Simulation summary

Calculations on CsCl-type GdAg (Pm-3m) with DFT (r2SCAN) yield a volumetric mass density of 8.99 g cm⁻³, a cohesive energy E_c of 3.71 eV atom⁻¹ and a DOS at E_F of 0.57 per eV per atom.
Calculations on Y3Os (Pnma) with DFT (r2SCAN) yield a volumetric mass density of 7.06 g cm⁻³, an energy above the convex hull of competing phases of -20 meV/atom, a cohesive energy E_c of 5.36 eV atom⁻¹ and a DOS at E_F of 0.69 per eV per atom.
Calculations on tetragonal CsPb2Br5 (P4/mbm) with r2SCAN+rVV10 yield a volumetric mass density of 5.68 g cm⁻³, an energy above the convex hull of competing phases of 11 meV/atom and a cohesive energy E_c of 3.13 eV atom⁻¹.
With DFT (r2SCAN), we obtain for hexagonal GdMgIn (P-62m) a volumetric mass density of 6.32 g cm⁻³, a cohesive energy E_c of 3.19 eV atom⁻¹ and a DOS at E_F of 0.15 per eV per atom.